Ti3S2Se4 (P3m1) (+1% (0001) biaxial strain) was studied in LDA, where its density of states N(E) averaged over approximately EF ± 0.2 eV equals 0.322 states/eV per atom, its strain energy per atom equals 1.780 meV/atom and its mean in-plane stress σ∥ (positive = tensile) equals 1.548 GPa.
Within mBEEF, intermetallic PtLi2In (P4/mmm) is found to have a density of states N(E) averaged over approximately EF ± 0.2 eV of 0.316 states/eV per atom and a ⟨vF⟩ of 8.655 10⁵ m/s.
Within HSE06, CaMgGe2Al (I-4m2) is found to have a density of states N(E) averaged over approximately EF ± 0.2 eV of 0.292 states/eV per atom.
Within HSE06, intermetallic Ta2PtAl3 (R-3m) (fixed Ta2CoAl3 cell) is found to have a density of states N(E) averaged over approximately EF ± 0.2 eV of 0.271 states/eV per atom.
Within WC, RuPt (P4/mmm) is found to have a density of states N(E) averaged over approximately EF ± 0.2 eV of 1.372 states/eV per atom and a ⟨vF⟩ of 4.747 10⁵ m/s.
VRu2Zn (P4/mmm) (-1% uniaxial strain along [110]) was studied in r2SCAN, where its density of states N(E) averaged over approximately EF ± 0.2 eV equals 0.636 states/eV per atom, its ⟨vF⟩ equals 3.742 10⁵ m/s, its strain energy per atom equals 1.226 meV/atom and its uniaxial stress σ (positive in tension) equals -2.975 GPa.
Within PBEsol+SOC, intermetallic MnCuZn6 (P4/mmm) (+2% (001) biaxial strain) is found to have a density of states N(E) averaged over approximately EF ± 0.2 eV of 0.301 states/eV per atom, a maximum site-projected spin moment of 3.124 Bohr magnetons and a magnitude of the largest atomic orbital magnetic moment of 0.012 Bohr magnetons.
Within HSE06, Y3AlN (yttrium aluminum nitride) (Pm-3m) (-1.6% (111) biaxial strain) is found to have a density of states N(E) averaged over approximately EF ± 0.2 eV of 0.340 states/eV per atom, a strain energy per atom of 7.597 meV/atom and a mean in-plane stress σ∥ (positive = tensile) of -3.624 GPa.
Within r2SCAN+D3(BJ)-ATM, intermetallic Rh2Cu3 (I4/mmm) (under 4 GPa) is found to have a density of states N(E) averaged over approximately EF ± 0.2 eV of 0.852 states/eV per atom, a spin polarisation of the electronic states near the Fermi level of -43.90 % and a maximum site-projected spin moment of 0.736 Bohr magnetons.
Within SOGGA, Ge2Pb5C (Pmm2) is found to have a density of states N(E) averaged over approximately EF ± 0.2 eV of 0.395 states/eV per atom.
Within r2SCAN, BaTiAs2 (barium titanium arsenide) (P63/mmc) (fixed BaHfAs2 cell) is found to have a density of states N(E) averaged over approximately EF ± 0.2 eV of 0.252 states/eV per atom.
Within LDA, SnGe (tin germanide) (R-3m) (-1% (0001) biaxial strain) is found to have a density of states N(E) averaged over approximately EF ± 0.2 eV of 0.180 states/eV per atom and a ⟨vF⟩ of 5.635 10⁵ m/s.
Within LDA, intermetallic SrMgAgBi (F-43m) (remark: doubtful) is found to have a density of states N(E) averaged over approximately EF ± 0.2 eV of 0.127 states/eV per atom.
Within r2SCAN, Cd4SnSe5 (cadmium tin selenide) (I4/mmm) (+1% uniaxial strain parallel to [110]) is found to have a density of states N(E) averaged over approximately EF ± 0.2 eV of 0.132 states/eV per atom, a strain energy per atom of 0.589 meV/atom and a uniaxial stress σ (positive in tension) of 0.849 GPa.
Within LDA, intermetallic MgHfPdIn (F-43m) is found to have a density of states N(E) averaged over approximately EF ± 0.2 eV of 0.403 states/eV per atom.
Within r2SCAN, Nb2CrFe (Fm-3m) is found to have a density of states N(E) averaged over approximately EF ± 0.2 eV of 0.491 states/eV per atom.